Calculated properties

* α-cristobalite-type SiO2(101) with a surface NH2 concentration of 4.9 × 10¹⁸ m⁻², surface N atom (bonded to H and Si, and to Si of the adsorbate; level with the adsorbate-free surface's top heavy atom) beside the adsorbed product of the step N-H* + SiMe3(NMe2) → N-SiMe3* + HNMe2, adsorption density 0.61 nm⁻²: r2SCAN ΔSCF on r2SCAN+rVV10 geometries (remark: its lab check passed, but had no case like this; one of several forms of this termination; the surface is metastable, as it has a lower form; the product may have lower forms) N 1s core-electron binding energy (CEBE) from the adsorbate-free substrate's vacuum level on a scale anchored to one measured line 402.08 eV
* ruthenium interstitial in amorphous Si2N2O, charge q = +2, E_F − E_VBM = E_g/2, mean of the per-cell minimum-energy sites: PBEsol on r2SCAN geometries (remark: not checked against measurements; a learned potential made the glass; the guest binds to a flaw of the glass in some cells; this method may prefer other sites) incorporation energy with respect to bulk Ru 5.01 eV, solution energy (atomic Ru reference) -2.76 eV
* gas-phase reaction MoOF4 + Si(OH)(OSiH3)3 → MoO(OSi(OSiH3)3)F3 + HF, second reactant: a molecular model of a lone silanol; surface modeled: silica: ωB97X-D3(BJ) interatomic distance R(H-F) of the newly created bond in the second product 0.93 Å, Mayer's bond order for the new hydrogen-fluorine bond in the second-listed product 0.97
* oxygen vacancy with incorporated nitrogen near the interface between amorphous HfO2 and the amorphous InGa3Zn2O8 beneath it, in the amorphous HfO2, 1.0 Å away from interface 1: HSE06 hybrid DFT (remark: one site in one model; includes a wider rearrangement of the stack; this method missed its lab check) (+4/+3) charge transition level above the a-InGa3Zn2O8 VBM 2.14 eV, (+3/-1) charge transition level above the a-InGa3Zn2O8 VBM 2.45 eV
* Hf(NEtMe)4 adsorbed on bare Co(0001), molecular adsorption, coverage 0.68 nm⁻²: rev-vdW-DF2 shortest Hf-Co bond length between adsorbate and surface 3.00 Å
* clean C54-TiSi2(001), O atom (bonded to C, and to Ti of the surface; one of 2 alike) of intact adsorbed W(CO)6, adsorption density 0.64 nm⁻²: r2SCAN+rVV10 (remark: the thin slab distorts; the surface is metastable, as it has a lower form; at best metastable, as a reacted form is lower) O–C bond length 1.40 Å, length of the O-Ti bond to the substrate 1.89 Å, vertical distance above the highest heavy atom of the adsorbate-free surface 1.8 Å
* monoclinic As2Se3 [P2_1/c], W interstitial: DD-RSH-CAM (remark: a lower state may be missing; spin-orbit coupling matters here, and is left out; less sure for a partly filled d or f shell; this method missed its lab check) (+/0) thermodynamic transition level above the valence band edge 1.03 eV, (+/0) thermodynamic transition level below the conduction band edge 1.16 eV, (0/2−) thermodynamic transition level above the valence band edge 1.65 eV, (0/2−) thermodynamic transition level below the conduction band edge 0.54 eV
* gas-phase dissociative electron attachment e⁻ + SiH3(CH2tBu) → SiH2(CH2tBu)⁻ + H: CCSD(T)//ωB97X-D3(BJ) (remark: not checked against measurements) thermodynamic energy threshold E_thr at 0 K 2.64 eV
* gas-phase dissociation CoCp(CO)2 → CoCp(CO) + CO: ωB97M-V//ωB97X-D3(BJ) (remark: not checked against measurements; unsure, as CCSD(T) disagrees; the double hybrid and the other functionals disagree) bond dissociation energy (BDE) at 0 K 1.11 eV
* benzene adsorbed on bare Mo(110), molecular adsorption, coverage 0.89 nm⁻²: r2SCAN+rVV10 (remark: this method missed its lab check) adsorption energy (negative if bound) -2.80 eV
* heavily doped β-Ga2O3 (C2/m) in which Cl occupies 1.67% of the O positions (N_Cl = 9.5×10²⁰ cm⁻³), periodic array of neutral dopants, site beside 3 Ga (1 of them tetrahedral), at the undoped r2SCAN lattice, no spin-orbit coupling: TASK on r2SCAN geometries (remark: not checked against measurements) Fermi velocity relative to that of the undoped band, corrected for supercell zone folding 0.99, Bloch character of the unfolded band at the Fermi energy 98 %, contribution of chlorine orbitals to the band on the Fermi surface (FS) 0.9 %, replaced-atom character of the undoped band at the Fermi surface 0.8 %
* AsH3 on an a-HfO2 surface with an OH density of 6.7 nm⁻², molecular adsorption, coverage 0.84 nm⁻²: RPBE-D3//r2SCAN+rVV10 (remark: not checked against measurements; one small patch, and a learned potential made the glass) adsorption energy (negative if bound) -0.52 eV